At the TASK level, perovskite MnTlF3 shows a mean electron mass of 0.51 electron masses.